First-principles data

Within HSE06-D3(BJ)//r2SCAN+rVV10, the ligand transfer F* + Ga(CH3)3 → CH3* + GaF(CH3)2, which hands CH3 to a top Sn atom (originally bonded to 6 F) on (001) SnF4 surface (in-plane supercell area: 1.65 nm2) (remark: not checked against measurements) is found to have a most strongly bound state energy found, relative to the isolated reactants of -2.37 eV and a ΔE from the most strongly bound state found to the isolated products of 1.05 eV.
In-site-doped InSb (F-43m) with 9.0×10²⁰ Zn atoms per cm³ (6.25% of that sublattice) (neutral dopants in a periodic supercell, lattice constants fixed at the undoped r2SCAN+rVV10 values, without SOC) was studied in LAK on r2SCAN geometries (remark: not checked against measurements), where its zone-folding-corrected Fermi velocity ratio vF(doped)/vF(undoped band) equals 1, its unfolded-band spectral weight at kF equals 96 %, its proportion of the band's wavefunction weight on Zn sites at E = EF equals 2.1 % and its projected weight of the undoped band on the atom to be replaced, at the Fermi surface equals 1.4 %.